compound & symmetry & functional & volume [Å³ per atom] \\
\hline
Ag2InAu & P4mm & HSE06 & 19.0 \\